Formula  Space group  System  Theory  Mean of the two principal surface stresses (tension positive) [N/m]
Ni$_2$YP$_2$  No. 139  (1 0 1) slab, top layer P, then Ni  DFT-r2SCAN  1.4
TiHf$_3$N$_4$  No. 166  (0001) slab, top layer half a plane of Hf, then N, Hf and N  DFT-r2SCAN  1.4
PuMoB4  Pbam  (100) surface, ending in B (out of PuMoB2) over B, PuMoB (out of PuMoB2) and B  DFT-r2SCAN  0.8
TaNi2  I4/mmm  (001) surface, ending in Ni over Ta  DFT-r2SCAN  2.5
CoZr$_2$P  No. 11  (0 0 1) slab, top layer Zr, then P  DFT-r2SCAN  -0.3
SmRh2B2C (101)  I4/mmm  terminated by half a layer of Sm, with Rh beneath  DFT-r2SCAN  1.6
Zn$_{12}$Pt$_7$  No. 55  (1 1 0) slab, top layer Zn, then Pt, half a plane of Zn, Pt, Zn, Pt, Zn, half a plane of Zn, PtZn$_2$ and Zn  DFT-r2SCAN  0.3
NbBi$_3$O$_7$  No. 20  (1 1 0) slab, top layer half a plane of O, then Bi, Bi, half a plane of O and O  DFT-r2SCAN  -0.2
C15 Cu$_2$Mg  -  (1 0 0) slab, top layer half a plane of Cu, then Mg  DFT-r2SCAN  0.7
Sn$_2$CdAs$_2$  No. 166  (01$\bar{1}$2) slab, top layer Sn, then As  r2SCAN+rVV10  0.5
Ni$_2$YB$_2$  No. 15  (1 1 $\bar{1}$) slab, top layer Y, then Ni  DFT-r2SCAN  1.6
Th$_2$N$_2$Te  No. 139  (1 0 1) slab, top layer Th, then N  DFT-r2SCAN  0.8
CuLaCaSe$_2$S  No. 63  (1 3 0) slab, top layer Cu, then CaS  DFT-r2SCAN  0.9
MoZrN$_2$  No. 62  (1 0 1) slab, top layer Zr, then N  DFT-r2SCAN  2.0
cubic TiRb$_2$F$_6$  No. 225  (1 1 1) slab, top layer Rb, then 3 F  DFT-r2SCAN  0.2
Al$_2$PtY  No. 63  (0 0 1) slab, top layer Al, then YPt  DFT-r2SCAN  1.1
AlY$_2$  No. 62  (1 0 1) slab, top layer Y, then Al and 2 Y  DFT-r2SCAN  0.9
Sc$_3$Si  No. 86  (1 1 0) slab, top layer Sc, then Sc and Si  DFT-r2SCAN  0.8
InMgCuTe$_3$  No. 8  (0 1 0) slab, top layer InMgCuTe3, then InMgCuTe3  r2SCAN+rVV10  0.4
PdTiSi  No. 62  (0 0 1) slab, top layer Pd, then Si  DFT-r2SCAN  2.2
Hg$_3$MgSe$_4$  No. 121  (0 0 1) slab, top layer half a plane of Hg, then 2 Se  r2SCAN+rVV10  0.2
Li(O2)4  R-3m  (11-20) surface, ending in half a plane of O over LiO4  r2SCAN+rVV10  0.2
Ca3Ag2Al7  R-3m  (10-11) surface, ending in half a plane of Ca over Al  DFT-r2SCAN  0.9
PbCuCe  No. 194  (10$\bar{1}$0) slab, top layer half a plane of Ce, then CuPb  DFT-r2SCAN  0.3
Sn$_2$Ag$_2$Sr  No. 139  (0 0 1) slab, top layer half a plane of Ag, then Sn  DFT-r2SCAN  0.7
Hf$_5$Te$_4$  No. 87  (3 1 0) slab, top layer Te (out of HfTe), then Hf, Te, Hf (out of HfTe) and Hf  DFT-r2SCAN  -0.5
DyPdGa2  Cmcm  (010) surface, ending in Dy over 2 Ga  DFT-r2SCAN  0.9
Ni2Pt3Zn  P4/mmm  (100) surface, ending in half a plane of Pt over Ni2Zn  DFT-r2SCAN  0.7
MgCu2-type Pt$_2$Sr  -  (1 1 0) slab, top layer half a plane of Pt, then SrPt  DFT-r2SCAN  1.1
CuAgGa4  P4/mmm  (001) surface, ending in half a plane of Ag over 2 Ga  DFT-r2SCAN  -0.7
B2 NiGa  Pm-3m  (111) surface, ending in half a plane of Ga over Ni  DFT-r2SCAN  1.9
Ni$_9$Mg$_2$La  No. 166  (01$\bar{1}$2) slab, top layer 3 Ni, then Mg  DFT-r2SCAN  0.9